Calculations on the reaction Si-O + H2 → Si-H + H-O of one molecule with one Si-O bond in Si₂N₂O glass (single typical site: bond length 1.6 Å, Si under attack with 3 O and 1 N neighbors, departing O with 2 Si neighbors and a bond angle of 145°) with r2SCAN+rVV10 (remark: this method missed its lab check on reaction energies; a learned potential made the glass; the attacked bond doesn't fully break) yield an energy of reaction from the separated gas molecule and glass, negative when energetically favored of 2.22 eV.
With r2SCAN+rVV10//rev-vdW-DF2, we obtain for CH₃N(CH₂)CHC(CH₂)O* decomposition to CH₃NCHC(CH₂)O* + CH₂* on an Ni-terminated δ-Ni₂Si(100) slab with axes labelled so that b < a < c (remark: not checked against measurements) a reaction energy E_rxn, non-interacting separate adsorbates of -0.27 eV.
With rev-vdW-DF2//r2SCAN+rVV10, we obtain for the reaction SiMe2(nBu)(NMe2) → C8H20NSi* + H* (by C-H scission; SiMe2(nBu)(NMe2) = butyl(dimethylamino)dimethylsilane) on Mo (110), bare (1.12 nm² supercell) (remark: not checked against measurements) an energy of the adsorbed products relative to the separated reactants, with surface annealing of -2.28 eV.
With optB88-vdW//r2SCAN+rVV10, we obtain for the reaction N-H* + MoO2Br2 → N-MoO2Br* + HBr at a full inhibitor layer of acetylacetone (enol) (bound by Hacac + NH2* → C5H7O2* + NH3; 3.4 per nm²) on amorphous Si3N4 with 4.3 NH2 and 4.3 NH per nm² (1.16 nm² cell) (remark: not checked against measurements; its edge-sharing tetrahedra may be unusually reactive; one patch of a glass that a learned potential made; other bonds change too; the slab has a lower form) a reaction energy with the products still adsorbed, referenced to the separated reactants of 0.17 eV.